formula  space group  method  result
HgSn2  Fm-3m  GGA-PBE  C11 48.87 GPa; C12 37.97 GPa; C44 -7.14 GPa
LiIr2Tl  P63/mmc  SevenNet-l3i5 (machine-learned potential)  C11 133.1 GPa; C12 120.5 GPa; C13 113.1 GPa; C33 434.6 GPa; C44 -3.35 GPa